Relaxed structures from a DFT study of the reaction Ta-N-H* + AlMe3 → Ta-N-AlMe2* + CH4 (next cycle's ligand exchange; following N-H* + TaCl5 → N-TaCl4* + HCl and then N-TaCl4* + NH3 → N-TaCl3(NH2)* + HCl and then N-TaCl3(NH2)* + NH3 → N-TaCl2(NH2)2* + HCl and then N-TaCl2(NH2)2* + NH3 → N-TaCl(NH2)3* + HCl and then N-TaCl(NH2)3* + NH3 → N-Ta(NH2)4* + HCl; the grafted Ta is bonded to one NH of the surface) on β-Si3N4(0001) with 6.0 NH2 and 6.0 NH per nm²

They can include metastable forms, forms that only their symmetry keeps from distorting, and reference structures, such as a clean host or a free molecule. Many lattices were held, and may come from another functional. Learned potentials proposed many of the starting structures, and made any amorphous part.

A slab (1 Al, 3 C, 61 H, 73 N, 45 Si and 1 Ta atoms), relaxed in r2SCAN+rVV10 with the first 60 atoms held:
184
Lattice="13.1581 0 0 -6.5791 11.3953 0 0 0 27.5" pbc="T T F"
H 10.907 0.976 6
H 6.859 1.361 6
H 1.971 1.461 6
H 4.328 4.775 6
H 0.28 5.159 6
H 8.55 5.26 6
H -2.251 8.573 6
H 6.859 8.958 6
H 1.971 9.058 6
H 4.546 1.866 6.36
H -0.657 2.727 6.36
H 9.268 3.005 6.359
H -2.033 5.664 6.36
H 5.922 6.525 6.36
H 2.69 6.803 6.359
H 4.546 9.463 6.36
H -0.657 10.323 6.36
H -3.89 10.602 6.359
N 8.772 0 7.197
Si 10.487 0.212 7.197
Si 7.731 1.378 7.197
Si 1.52 2.207 7.197
N -0.203 2.392 7.197
N 4.609 2.426 7.197
N 8.752 2.779 7.197
N 2.193 3.798 7.197
Si 3.908 4.011 7.197
Si 1.152 5.177 7.197
Si 8.099 6.006 7.197
N -1.97 6.225 7.197
N 6.376 6.19 7.197
N 2.173 6.577 7.197
N -4.386 7.597 7.197
Si -2.672 7.809 7.197
Si 7.731 8.975 7.197
Si 1.52 9.804 7.197
N -0.203 9.989 7.197
N 4.609 10.023 7.197
N -4.406 10.375 7.197
N 4.386 0 8.649
N 10.985 1.02 8.649
N 1.97 1.372 8.649
N 6.782 1.406 8.649
Si 5.059 1.591 8.649
Si -1.152 2.42 8.649
Si 9.251 3.586 8.649
N -2.193 3.798 8.649
N 4.406 4.818 8.649
N 0.203 5.205 8.649
N 8.549 5.171 8.649
Si -1.52 5.39 8.649
Si 5.427 6.218 8.649
Si 2.672 7.384 8.649
N 4.386 7.597 8.649
N -2.173 8.617 8.649
N 1.97 8.969 8.649
N 6.782 9.003 8.649
Si 5.059 9.188 8.649
Si -1.152 10.017 8.649
Si -3.908 11.183 8.649
N 8.772 -0.001 10.133
Si 10.493 0.202 10.103
Si 7.738 1.391 10.104
Si 1.505 2.208 10.102
N -0.22 2.393 10.095
N 4.621 2.414 10.096
N 8.759 2.793 10.096
N 2.192 3.798 10.13
Si 3.914 3.998 10.101
Si 1.157 5.187 10.101
Si 8.087 6.006 10.104
N -1.963 6.212 10.093
N 6.361 6.19 10.095
N 2.182 6.587 10.092
N -4.385 7.597 10.131
Si -2.665 7.798 10.102
Si 7.74 8.987 10.1
Si 1.505 9.805 10.097
N -0.219 9.988 10.094
N 4.615 10.01 10.094
N -4.398 10.39 10.094
Si 2.673 7.397 11.545
N 4.387 0.003 11.643
N 10.991 1.003 11.556
N 1.952 1.377 11.555
N 6.8 1.417 11.561
Si 5.081 1.588 11.558
Si -1.163 2.411 11.557
Si 9.243 3.601 11.562
N 10.963 3.799 11.646
N 4.411 4.802 11.556
N 0.212 5.223 11.555
N 8.527 5.175 11.561
Si -1.51 5.387 11.556
Si 5.421 6.203 11.557
N 4.389 7.594 11.649
N -2.168 8.6 11.557
N 1.949 8.967 11.55
N 6.795 9.017 11.552
Si 5.077 9.182 11.55
Si -1.167 10.006 11.553
Si -3.91 11.202 11.553
N -0.154 2.432 12.935
N 4.575 2.451 12.943
N 8.755 2.721 12.943
N 6.421 6.216 12.943
N -2.028 6.251 12.935
N 2.19 6.51 12.934
N -0.158 10.029 12.932
N 4.551 10.049 12.922
N -4.398 10.325 12.933
Si 10.483 0.234 13.025
Si 7.724 1.362 13.03
Si 1.538 2.208 13.02
Si 3.901 4.017 13.014
Si 1.139 5.149 13.016
Si 8.117 6.007 13.029
Si -2.688 7.826 13.022
Si 7.726 8.968 13.014
Si 1.533 9.825 12.999
N 2.198 3.797 13.169
N 8.764 7.602 13.183
N 2.199 11.391 13.185
H 4.16 1.819 13.63
H 9.501 2.686 13.64
H -0.491 3.104 13.627
H -2.451 5.619 13.618
H 2.978 6.4 13.578
H 6.066 6.866 13.642
H -3.644 10.282 13.62
H -0.496 10.708 13.616
H 4.264 9.42 13.665
H 1.686 7.871 14.099
N 10.935 1.113 14.434
N 6.736 1.268 14.444
N 2.106 1.385 14.427
N 4.334 4.918 14.436
N 0.146 5.108 14.424
N 8.687 5.184 14.432
N -2.236 8.725 14.427
N 1.91 8.849 14.39
N 6.718 8.969 14.425
H 11.915 1.358 14.507
H -0.546 5.844 14.496
H 6.19 9.827 14.549
H 1.804 0.432 14.574
H 6.086 2.023 14.615
H 8.371 4.236 14.584
H 5.328 5.051 14.588
H -1.248 8.893 14.563
H 10.625 0.637 15.277
H 7.257 1.037 15.282
H 2.047 1.925 15.28
H 3.922 4.519 15.273
H 0.682 5.054 15.284
H 8.629 5.723 15.287
H -2.68 8.416 15.283
H 7.23 8.767 15.279
H 4.98 8.236 15.508
H 4.135 6.875 15.65
N 4.317 7.762 16.133
Ta 2.406 8.831 16.252
H 0.065 10.132 16.443
H 6.592 5.342 16.454
N 3.662 10.281 16.849
N 1.882 7.065 17.023
N 0.857 9.836 17.003
H 4.616 10.111 17.146
H 7.806 8.259 17.151
H 3.323 11.138 17.265
H 5.236 4.712 17.388
C 6.046 5.455 17.401
H 2.548 6.421 17.429
H 6.749 9.649 17.377
H 0.98 6.938 17.463
Al 5.42 7.319 17.731
C 6.943 8.626 17.729
H 0.706 10.118 17.964
H 6.735 5.131 18.193
H 7.313 8.736 18.757
C 4.292 7.509 19.354
H 3.767 8.471 19.421
H 3.532 6.73 19.493
H 4.941 7.455 20.239

A slab (1 Al, 3 C, 61 H, 73 N, 45 Si and 1 Ta atoms), relaxed in r2SCAN+rVV10 with the first 60 atoms held:
184
Lattice="13.1581 0 0 -6.5791 11.3953 0 0 0 27.5" pbc="T T F"
H 10.907 0.976 6
H 6.859 1.361 6
H 1.971 1.461 6
H 4.328 4.775 6
H 0.28 5.159 6
H 8.55 5.26 6
H -2.251 8.573 6
H 6.859 8.958 6
H 1.971 9.058 6
H 4.546 1.866 6.36
H -0.657 2.727 6.36
H 9.268 3.005 6.359
H -2.033 5.664 6.36
H 5.922 6.525 6.36
H 2.69 6.803 6.359
H 4.546 9.463 6.36
H -0.657 10.323 6.36
H -3.89 10.602 6.359
N 8.772 0 7.197
Si 10.487 0.212 7.197
Si 7.731 1.378 7.197
Si 1.52 2.207 7.197
N -0.203 2.392 7.197
N 4.609 2.426 7.197
N 8.752 2.779 7.197
N 2.193 3.798 7.197
Si 3.908 4.011 7.197
Si 1.152 5.177 7.197
Si 8.099 6.006 7.197
N -1.97 6.225 7.197
N 6.376 6.19 7.197
N 2.173 6.577 7.197
N -4.386 7.597 7.197
Si -2.672 7.809 7.197
Si 7.731 8.975 7.197
Si 1.52 9.804 7.197
N -0.203 9.989 7.197
N 4.609 10.023 7.197
N -4.406 10.375 7.197
N 4.386 0 8.649
N 10.985 1.02 8.649
N 1.97 1.372 8.649
N 6.782 1.406 8.649
Si 5.059 1.591 8.649
Si -1.152 2.42 8.649
Si 9.251 3.586 8.649
N -2.193 3.798 8.649
N 4.406 4.818 8.649
N 0.203 5.205 8.649
N 8.549 5.171 8.649
Si -1.52 5.39 8.649
Si 5.427 6.218 8.649
Si 2.672 7.384 8.649
N 4.386 7.597 8.649
N -2.173 8.617 8.649
N 1.97 8.969 8.649
N 6.782 9.003 8.649
Si 5.059 9.188 8.649
Si -1.152 10.017 8.649
Si -3.908 11.183 8.649
Si 10.492 0.202 10.103
Si 7.737 1.387 10.103
Si 1.504 2.207 10.104
N -0.222 2.392 10.097
N 4.617 2.412 10.096
N 8.76 2.79 10.095
N 2.19 3.798 10.13
Si 3.912 3.996 10.101
Si 1.157 5.189 10.102
Si 8.087 6.011 10.1
N -1.962 6.212 10.094
N 6.362 6.189 10.093
N 2.183 6.588 10.092
N -4.384 7.6 10.126
Si -2.664 7.799 10.101
Si 7.74 8.989 10.102
Si 1.505 9.803 10.099
N -0.219 9.989 10.095
N 4.617 10.01 10.094
N -4.399 10.392 10.096
N 2.193 11.392 10.13
Si 9.243 3.61 11.549
Si 2.676 7.397 11.546
N 10.985 1.004 11.559
N 1.952 1.378 11.558
N 6.797 1.413 11.557
Si 5.079 1.588 11.559
Si -1.166 2.407 11.56
N 4.408 4.799 11.554
N 0.215 5.235 11.558
N 8.536 5.185 11.552
Si -1.508 5.389 11.557
Si 5.419 6.2 11.554
N 4.391 7.595 11.645
N -2.163 8.6 11.555
N 1.949 8.966 11.553
N 6.797 9.011 11.554
Si 5.081 9.182 11.55
Si -1.163 10.008 11.556
Si -3.914 11.2 11.561
N 4.386 0.001 11.651
N -2.195 3.801 11.651
N -0.159 2.424 12.942
N 4.574 2.454 12.943
N 8.719 2.744 12.925
N 6.417 6.204 12.938
N -2.035 6.25 12.938
N 2.207 6.515 12.949
N -0.153 10.027 12.941
N 4.572 10.056 12.924
N -4.414 10.325 12.94
Si 10.475 0.224 13.028
Si 7.714 1.371 13.034
Si 1.539 2.21 13.023
Si 3.902 4.02 13.02
Si 1.142 5.159 13.022
Si 8.111 6.007 13.021
Si -2.693 7.831 13.015
Si 7.718 8.96 13.023
Si 1.543 9.828 13.004
N 8.771 0.013 13.171
N 2.195 3.803 13.172
N 8.766 7.595 13.17
H 3.026 6.34 13.546
H 4.157 1.823 13.629
H -0.475 3.135 13.605
H -2.484 5.611 13.597
H 6.075 6.879 13.624
H -3.665 10.28 13.632
H -0.488 10.727 13.605
H 9.319 2.942 13.716
H 4.284 9.432 13.673
H 2.094 7.915 14.067
N 2.107 1.39 14.43
N 4.315 4.947 14.412
N 0.123 5.091 14.4
N 8.654 5.177 14.436
N -2.255 8.75 14.407
N 2.062 8.912 14.378
N 6.725 8.874 14.434
N 11.005 0.916 14.519
N 6.766 1.301 14.456
H 11.933 1.325 14.5
H -0.659 5.725 14.482
H -1.278 9.007 14.47
H 1.796 0.44 14.581
H 5.283 5.168 14.592
H 6.044 1.971 14.663
H 8.179 4.324 14.699
H 6.113 9.649 14.651
H 10.37 1.518 15.026
H 7.066 0.75 15.249
H 2.058 1.934 15.283
H 3.803 4.744 15.26
H 0.501 4.809 15.294
H 8.825 5.753 15.252
H -2.6 8.365 15.279
H 7.217 8.565 15.263
H 0.372 7.151 15.695
H 4.106 10.783 15.902
H -2.269 5.861 16.233
H -0.471 8.383 16.271
Ta 2.132 9.022 16.311
N 0.308 7.77 16.51
N 3.719 10.155 16.62
H 1.474 4.867 17.046
N 2.927 7.403 17.128
N 0.885 10.373 17.126
C -2.268 6.262 17.257
H -2.88 7.177 17.252
H 3.918 7.318 17.31
H 2.412 6.639 17.546
H 4.15 10.373 17.511
H 1.235 11.24 17.512
H 0.013 10.136 17.583
H 0.074 4.045 17.714
C 0.72 4.924 17.847
H -2.815 5.536 17.872
Al -0.406 6.594 17.92
H 1.269 4.752 18.782
C -0.279 7.628 19.6
H -0.896 8.538 19.591
H 0.749 7.949 19.813
H -0.609 7.05 20.472

A slab (1 Al, 3 C, 61 H, 73 N, 45 Si and 1 Ta atoms), relaxed in r2SCAN+rVV10 with the first 60 atoms held:
184
Lattice="13.1581 0 0 -6.5791 11.3953 0 0 0 27.5" pbc="T T F"
H 10.907 0.976 6
H 6.859 1.361 6
H 1.971 1.461 6
H 4.328 4.775 6
H 0.28 5.159 6
H 8.55 5.26 6
H -2.251 8.573 6
H 6.859 8.958 6
H 1.971 9.058 6
H 4.546 1.866 6.36
H -0.657 2.727 6.36
H 9.268 3.005 6.359
H -2.033 5.664 6.36
H 5.922 6.525 6.36
H 2.69 6.803 6.359
H 4.546 9.463 6.36
H -0.657 10.323 6.36
H -3.89 10.602 6.359
N 8.772 0 7.197
Si 10.487 0.212 7.197
Si 7.731 1.378 7.197
Si 1.52 2.207 7.197
N -0.203 2.392 7.197
N 4.609 2.426 7.197
N 8.752 2.779 7.197
N 2.193 3.798 7.197
Si 3.908 4.011 7.197
Si 1.152 5.177 7.197
Si 8.099 6.006 7.197
N -1.97 6.225 7.197
N 6.376 6.19 7.197
N 2.173 6.577 7.197
N -4.386 7.597 7.197
Si -2.672 7.809 7.197
Si 7.731 8.975 7.197
Si 1.52 9.804 7.197
N -0.203 9.989 7.197
N 4.609 10.023 7.197
N -4.406 10.375 7.197
N 4.386 0 8.649
N 10.985 1.02 8.649
N 1.97 1.372 8.649
N 6.782 1.406 8.649
Si 5.059 1.591 8.649
Si -1.152 2.42 8.649
Si 9.251 3.586 8.649
N -2.193 3.798 8.649
N 4.406 4.818 8.649
N 0.203 5.205 8.649
N 8.549 5.171 8.649
Si -1.52 5.39 8.649
Si 5.427 6.218 8.649
Si 2.672 7.384 8.649
N 4.386 7.597 8.649
N -2.173 8.617 8.649
N 1.97 8.969 8.649
N 6.782 9.003 8.649
Si 5.059 9.188 8.649
Si -1.152 10.017 8.649
Si -3.908 11.183 8.649
Si 10.493 0.202 10.104
Si 7.738 1.391 10.104
Si 1.505 2.208 10.102
N -0.22 2.392 10.095
N 4.62 2.415 10.097
N 8.761 2.791 10.095
N 2.193 3.799 10.13
Si 3.914 3.998 10.102
Si 1.157 5.187 10.102
Si 8.087 6.005 10.103
N -1.961 6.213 10.093
N 6.361 6.19 10.095
N 2.183 6.587 10.092
N -4.385 7.596 10.13
Si -2.665 7.798 10.102
Si 7.74 8.986 10.101
Si 1.504 9.805 10.097
N -0.22 9.989 10.093
N 4.616 10.009 10.095
N -4.4 10.39 10.094
N 2.193 11.394 10.134
Si 2.674 7.398 11.546
N 1.948 8.967 11.549
Si -1.171 10.01 11.55
N 4.383 0.006 11.643
N 10.992 1.001 11.558
N 1.951 1.378 11.557
N 6.799 1.419 11.56
Si 5.08 1.59 11.559
Si -1.163 2.41 11.558
Si 9.246 3.6 11.559
N -2.193 3.799 11.646
N 4.412 4.802 11.558
N 0.214 5.224 11.556
N 8.529 5.172 11.556
Si -1.508 5.387 11.556
Si 5.424 6.204 11.558
N 4.391 7.593 11.649
N -2.17 8.602 11.555
N 6.797 9.015 11.554
Si 5.079 9.181 11.552
Si -3.914 11.202 11.555
N -0.155 2.433 12.936
N 4.574 2.453 12.945
N 8.762 2.714 12.938
N 6.426 6.215 12.943
N -2.022 6.253 12.935
N 2.192 6.513 12.936
N -0.163 10.038 12.925
N 4.555 10.048 12.924
N -4.404 10.326 12.937
Si 10.483 0.23 13.027
Si 7.726 1.361 13.028
Si 1.538 2.211 13.022
Si 3.903 4.021 13.019
Si 1.141 5.152 13.018
Si 8.125 6.002 13.026
Si -2.686 7.826 13.02
Si 7.725 8.964 13.018
Si 1.527 9.824 12.995
N 2.199 3.8 13.174
N 8.766 7.6 13.177
N 2.198 11.389 13.187
H 4.156 1.821 13.63
H 9.512 2.674 13.631
H -0.492 3.108 13.625
H -2.451 5.623 13.616
H 2.983 6.401 13.576
H 6.076 6.879 13.633
H -3.649 10.282 13.623
H -0.501 10.721 13.605
H 4.291 9.419 13.676
H 1.682 7.873 14.111
N 10.936 1.106 14.437
N 6.735 1.275 14.44
N 2.104 1.385 14.427
N 4.338 4.931 14.435
N 0.149 5.109 14.426
N 8.713 5.17 14.414
N -2.233 8.722 14.428
N 1.881 8.856 14.393
N 6.72 8.944 14.433
H 11.914 1.355 14.508
H 8.411 4.214 14.543
H -0.539 5.846 14.518
H 1.804 0.43 14.565
H 6.085 2.031 14.608
H 5.33 5.093 14.568
H -1.241 8.873 14.559
H 6.224 9.808 14.621
H 10.625 0.636 15.284
H 7.242 1.024 15.281
H 2.039 1.919 15.284
H 3.935 4.546 15.283
H 0.668 5.002 15.29
H 8.628 5.692 15.279
H -2.664 8.383 15.28
H 7.204 8.621 15.264
H 3.975 6.993 15.694
H 4.836 8.344 15.7
H 6.871 6.332 16.105
H -0.111 10.289 16.153
N 4.139 7.838 16.255
Ta 2.239 8.97 16.286
N 0.641 10.054 16.792
N 3.472 10.409 16.934
C 6.937 6.744 17.121
H 7.602 7.62 17.078
N 1.668 7.32 17.222
H 3.128 11.311 17.237
H 4.336 10.195 17.42
H 3.775 4.87 17.532
H 2.304 6.626 17.597
H 0.746 7.214 17.625
H 7.461 5.996 17.73
H 0.422 10.437 17.705
Al 5.118 7.151 17.839
C 4.168 5.469 18.367
H 4.888 4.815 18.877
H 5.69 9.467 18.965
H 3.343 5.6 19.079
C 5.122 8.564 19.231
H 4.123 8.893 19.543
H 5.61 8.175 20.134

A slab (52 H, 73 N, 45 Si and 1 Ta atoms), relaxed in r2SCAN+rVV10 with the first 60 atoms held:
171
Lattice="13.1581 0 0 -6.5791 11.3953 0 0 0 27.5" pbc="T T F"
H 10.907 0.976 6
H 6.859 1.361 6
H 1.971 1.461 6
H 4.328 4.775 6
H 0.28 5.159 6
H 8.55 5.26 6
H -2.251 8.573 6
H 6.859 8.958 6
H 1.971 9.058 6
H 4.546 1.866 6.36
H -0.657 2.727 6.36
H 9.268 3.005 6.359
H -2.033 5.664 6.36
H 5.922 6.525 6.36
H 2.69 6.803 6.359
H 4.546 9.463 6.36
H -0.657 10.323 6.36
H -3.89 10.602 6.359
N 8.772 0 7.197
Si 10.487 0.212 7.197
Si 7.731 1.378 7.197
Si 1.52 2.207 7.197
N -0.203 2.392 7.197
N 4.609 2.426 7.197
N 8.752 2.779 7.197
N 2.193 3.798 7.197
Si 3.908 4.011 7.197
Si 1.152 5.177 7.197
Si 8.099 6.006 7.197
N -1.97 6.225 7.197
N 6.376 6.19 7.197
N 2.173 6.577 7.197
N -4.386 7.597 7.197
Si -2.672 7.809 7.197
Si 7.731 8.975 7.197
Si 1.52 9.804 7.197
N -0.203 9.989 7.197
N 4.609 10.023 7.197
N -4.406 10.375 7.197
N 4.386 0 8.649
N 10.985 1.02 8.649
N 1.97 1.372 8.649
N 6.782 1.406 8.649
Si 5.059 1.591 8.649
Si -1.152 2.42 8.649
Si 9.251 3.586 8.649
N -2.193 3.798 8.649
N 4.406 4.818 8.649
N 0.203 5.205 8.649
N 8.549 5.171 8.649
Si -1.52 5.39 8.649
Si 5.427 6.218 8.649
Si 2.672 7.384 8.649
N 4.386 7.597 8.649
N -2.173 8.617 8.649
N 1.97 8.969 8.649
N 6.782 9.003 8.649
Si 5.059 9.188 8.649
Si -1.152 10.017 8.649
Si -3.908 11.183 8.649
N 8.772 -0.001 10.129
Si 10.492 0.201 10.103
Si 7.738 1.391 10.102
Si 1.505 2.208 10.102
N -0.219 2.391 10.095
N 4.618 2.414 10.095
N 8.76 2.792 10.094
N 2.192 3.799 10.131
Si 3.913 3.998 10.101
Si 1.158 5.189 10.102
Si 8.086 6.006 10.102
N -1.962 6.212 10.094
N 6.361 6.19 10.094
N 2.183 6.59 10.095
N -4.386 7.597 10.131
Si -2.665 7.797 10.101
Si 7.739 8.988 10.101
Si 1.506 9.805 10.099
N -0.219 9.989 10.092
N 4.617 10.01 10.096
N -4.4 10.391 10.095
N 4.385 0.005 11.645
N 10.989 1.002 11.556
N 1.952 1.379 11.557
N 6.797 1.422 11.556
Si 5.08 1.591 11.558
Si -1.164 2.406 11.558
Si 9.245 3.599 11.558
N 10.965 3.797 11.646
N 4.41 4.803 11.554
N 0.215 5.222 11.556
N 8.533 5.174 11.555
Si -1.506 5.383 11.554
Si 5.419 6.206 11.554
Si 2.67 7.4 11.553
N -2.168 8.601 11.554
N 1.95 8.97 11.554
N 6.796 9.016 11.556
Si 5.075 9.185 11.557
Si -1.167 10.01 11.55
Si -3.912 11.203 11.556
N 4.389 7.597 11.651
N -0.156 2.422 12.937
N 4.57 2.458 12.94
N 8.75 2.728 12.941
N -2.02 6.248 12.934
N 6.426 6.218 12.935
N 2.185 6.52 12.943
N -0.162 10.03 12.928
N 4.565 10.056 12.936
N -4.401 10.324 12.938
Si 10.479 0.236 13.028
Si 7.721 1.366 13.026
Si 1.537 2.211 13.02
Si 3.9 4.025 13.017
Si 1.142 5.158 13.019
Si 8.12 6.006 13.018
Si -2.681 7.822 13.015
Si 7.729 8.962 13.015
Si 1.53 9.822 13.005
N 8.773 0.001 13.171
N 2.196 3.801 13.179
N -4.384 7.598 13.18
H 4.168 1.825 13.631
H 9.509 2.672 13.625
H -0.506 3.08 13.634
H -2.439 5.616 13.618
H 2.969 6.422 13.593
H 6.086 6.896 13.617
H -3.644 10.283 13.623
H -0.497 10.724 13.599
H 4.261 9.437 13.683
H 1.725 7.931 14.267
N 10.892 1.132 14.435
N 6.728 1.273 14.427
N 2.102 1.381 14.428
N 4.335 4.946 14.418
N 0.146 5.107 14.429
N 8.68 5.179 14.426
N -2.213 8.713 14.424
N 1.923 8.928 14.438
N 6.734 8.895 14.433
H -0.524 5.857 14.533
H -1.214 8.855 14.521
H 1.783 0.43 14.56
H 11.871 1.325 14.597
H 6.081 2.019 14.63
H 8.385 4.222 14.562
H 5.319 5.132 14.56
H 6.109 9.672 14.608
H 10.424 0.79 15.272
H 7.163 0.883 15.255
H 2.023 1.918 15.282
H 3.885 4.649 15.274
H 0.669 4.975 15.286
H 8.626 5.713 15.283
H -2.605 8.346 15.283
H 7.257 8.666 15.27
H 4.664 8.294 15.786
H -0.372 10.18 15.995
Ta 2.218 9.357 16.321
N 4.198 8.923 16.433
N 0.381 10.162 16.674
H 4.873 9.224 17.125
N 2.855 11.148 17.057
H 8.815 0.463 17.422
N 1.792 7.76 17.43
H 3.798 11.308 17.387
H 0.079 10.674 17.493
H 2.496 7.157 17.829
H 0.881 7.588 17.829

A slab (1 Al, 2 C, 57 H, 73 N, 45 Si and 1 Ta atoms), relaxed in r2SCAN+rVV10 with the first 60 atoms held:
179
Lattice="13.1581 0 0 -6.5791 11.3953 0 0 0 27.5" pbc="T T F"
H 10.907 0.976 6
H 6.859 1.361 6
H 1.971 1.461 6
H 4.328 4.775 6
H 0.28 5.159 6
H 8.55 5.26 6
H -2.251 8.573 6
H 6.859 8.958 6
H 1.971 9.058 6
H 4.546 1.866 6.36
H -0.657 2.727 6.36
H 9.268 3.005 6.359
H -2.033 5.664 6.36
H 5.922 6.525 6.36
H 2.69 6.803 6.359
H 4.546 9.463 6.36
H -0.657 10.323 6.36
H -3.89 10.602 6.359
N 8.772 0 7.197
Si 10.487 0.212 7.197
Si 7.731 1.378 7.197
Si 1.52 2.207 7.197
N -0.203 2.392 7.197
N 4.609 2.426 7.197
N 8.752 2.779 7.197
N 2.193 3.798 7.197
Si 3.908 4.011 7.197
Si 1.152 5.177 7.197
Si 8.099 6.006 7.197
N -1.97 6.225 7.197
N 6.376 6.19 7.197
N 2.173 6.577 7.197
N -4.386 7.597 7.197
Si -2.672 7.809 7.197
Si 7.731 8.975 7.197
Si 1.52 9.804 7.197
N -0.203 9.989 7.197
N 4.609 10.023 7.197
N -4.406 10.375 7.197
N 4.386 0 8.649
N 10.985 1.02 8.649
N 1.97 1.372 8.649
N 6.782 1.406 8.649
Si 5.059 1.591 8.649
Si -1.152 2.42 8.649
Si 9.251 3.586 8.649
N -2.193 3.798 8.649
N 4.406 4.818 8.649
N 0.203 5.205 8.649
N 8.549 5.171 8.649
Si -1.52 5.39 8.649
Si 5.427 6.218 8.649
Si 2.672 7.384 8.649
N 4.386 7.597 8.649
N -2.173 8.617 8.649
N 1.97 8.969 8.649
N 6.782 9.003 8.649
Si 5.059 9.188 8.649
Si -1.152 10.017 8.649
Si -3.908 11.183 8.649
N 8.772 -0.001 10.132
Si 10.493 0.202 10.103
Si 7.738 1.391 10.102
Si 1.505 2.208 10.103
N -0.22 2.391 10.095
N 4.618 2.414 10.095
N 8.76 2.792 10.095
N 2.192 3.799 10.13
Si 3.913 3.998 10.102
Si 1.158 5.188 10.102
Si 8.086 6.006 10.103
N -1.962 6.211 10.094
N 6.36 6.191 10.095
N 2.182 6.59 10.095
N -4.385 7.597 10.13
Si -2.665 7.796 10.099
Si 7.74 8.987 10.1
Si 1.506 9.805 10.099
N -0.218 9.989 10.092
N 4.616 10.009 10.096
N -4.4 10.39 10.095
N -2.168 8.602 11.55
Si -1.168 10.01 11.549
N 4.385 0.004 11.643
N 10.99 1.002 11.556
N 1.952 1.378 11.557
N 6.796 1.419 11.557
Si 5.078 1.59 11.558
Si -1.163 2.407 11.559
Si 9.245 3.602 11.558
N -2.193 3.797 11.647
N 4.411 4.801 11.556
N 0.215 5.221 11.557
N 8.53 5.174 11.556
Si -1.506 5.384 11.556
Si 5.419 6.204 11.557
Si 2.671 7.398 11.554
N 1.952 8.97 11.555
N 6.795 9.015 11.554
Si 5.076 9.184 11.554
Si -3.912 11.201 11.555
N 4.389 7.596 11.653
N -0.157 2.417 12.94
N 4.575 2.454 12.944
N 8.75 2.727 12.939
N 6.425 6.214 12.938
N -2.023 6.251 12.934
N 2.185 6.517 12.942
N -0.159 10.038 12.926
N 4.568 10.058 12.933
N -4.4 10.321 12.937
Si 10.481 0.237 13.026
Si 7.724 1.365 13.022
Si 1.538 2.209 13.022
Si 3.901 4.022 13.019
Si 1.142 5.155 13.021
Si 8.12 6.003 13.024
Si -2.687 7.825 13.01
Si 7.728 8.961 13.012
Si 1.531 9.822 13.005
N 8.776 -0.001 13.174
N 2.197 3.798 13.177
N 8.769 7.597 13.177
H 4.158 1.822 13.629
H 9.507 2.68 13.623
H -0.5 3.084 13.633
H -2.446 5.619 13.615
H 2.968 6.423 13.595
H 6.075 6.873 13.632
H -3.639 10.269 13.617
H -0.491 10.733 13.597
H 4.26 9.433 13.671
H 1.692 7.923 14.251
N 10.886 1.131 14.436
N 6.742 1.271 14.44
N 2.11 1.38 14.425
N 4.334 4.94 14.42
N 0.141 5.099 14.422
N 8.689 5.184 14.426
N -2.215 8.738 14.4
H -1.211 8.876 14.443
N 1.916 8.913 14.439
N 6.731 8.924 14.437
H -0.547 5.834 14.519
H 1.811 0.423 14.555
H 11.854 1.342 14.626
H 6.092 2.026 14.612
H 8.403 4.231 14.597
H 5.316 5.123 14.574
H 6.175 9.758 14.589
H 10.372 0.848 15.265
H 7.278 1.036 15.269
H 2.039 1.911 15.283
H 3.874 4.649 15.274
H 0.637 4.961 15.294
H 8.752 5.727 15.277
H -2.541 8.338 15.273
H 7.279 8.72 15.266
H 4.755 8.521 15.681
H -0.475 10.053 15.908
H -1.437 6.763 16.345
Ta 2.234 9.31 16.328
N 4.186 8.938 16.413
N 0.107 9.971 16.737
N 2.593 11.172 17.066
H 4.768 9.075 17.232
H -0.028 10.842 17.24
H 10.112 0.039 17.337
C -1.569 7.159 17.358
H -2.586 7.569 17.427
N 1.568 7.912 17.467
H 8.518 0.329 17.604
H 2.105 7.141 17.839
Al -0.176 8.446 17.929
H -1.553 6.291 18.031
C -0.385 9.168 19.75
H -1.358 9.656 19.893
H 0.384 9.909 20.002
H -0.322 8.386 20.517
